DFT results

When tetragonal Ni2CuGa2 [P4/mbm] is calculated with DFT-r2SCAN, the mean Bader effective charge QB of Ni is -0.30 e, the mean Bader effective charge QB of Cu is 0.09 e and the mean Bader effective charge QB of Ga is 0.26 e.
When orthorhombic VRhSi [Pnma] is calculated with DFT-r2SCAN, the minimum rhodium–silicon bond distance d_min is 2.36 Å and the minimum vanadium–silicon bond distance d_min is 2.59 Å.